* Ti4Ta2C5(131) slab (space group C2/m, no. 12): r2SCAN surface formation energy 2.1 J/m2
* CuCdAuSiTe4 (space group I-4, no. 82), temperature: 600, bands: hse06, carriers: electrons, doping: 19: perturbation theory (r2SCAN) ε_inf specified in the AMSET settings 12.4
* ScGa2(112) slab (space group Cmcm, no. 63): r2SCAN+rVV10 work function φ 3.8 eV
* Ag7NbS6 (space group Pc): HSE06 (remark: without LO-TO splitting) highest Γ-point phonon frequency 434 cm^-1
* SrNiO2 (space group Cmcm, no. 63): r2SCAN net magnetization 0.0 μB/atom
* Hf3Be4C5 (space group R-3m, no. 166): r2SCAN bulk resistivity at room temperature 56 μΩ-cm
* BaSr3Mn4O12 (space group Im-3m, no. 229): r2SCAN+U, with PBEsol+U's ε∞ static dielectric constant ε0 184
* MgZnO2 (space group P4/mmm, no. 123), temperature: 300, grain: 20: Boltzmann equation in PET-MAD, on a structure that the potential relaxed and DFT didn't off-diagonal share of the lattice thermal conductivity at room temperature in an MLIP-based BTE calculation 2.60 %, fraction of the scattering of heat-carrying phonons arising from four-phonon (4ph) processes at room temperature in a Boltzmann transport calculation with a machine learning interatomic potential (MLIP) 8.5 %, mean free path above which phonons carry half of the heat at room temperature (Boltzmann transport, machine-learned potential) 50.2 nm, aa component of the lattice thermal conductivity tensor at room temperature (phonon Boltzmann equation, ML interatomic potential) 18.04 W/(m K), lattice thermal conductivity along the b axis at room temperature from the Boltzmann transport equation with a machine-learning potential 18.04 W/(m K), c-axis lattice thermal conductivity at room temperature from the Boltzmann transport equation with a machine-learned potential 13.71 W/(m K)